## amorphous organosilicate dielectric (SiCOH) with a CH2 bridge fraction of 0.25 (model composition Si32C16O48H32), reaction Si-C + H2S → Si-SH + H-C of one molecule with one Si-C bond, at one 1.86 Å bond picked as typical, with the attacked Si bonded to 2 O and 2 C, and the leaving C to 2 H and 2 Si at angles of 107°, 110° and 115° to the bond, with the molecule beside it, before it reacts
r2SCAN+rVV10 results
remark: the glass is a bond-switching model
distance from the attacked Si to the leaving C: 1.86 Å
distance from the attacked Si to the molecule's S: 4.73 Å
distance from the molecule's S to the transferred H: 1.34 Å
distance from the leaving C to the transferred H: 3.64 Å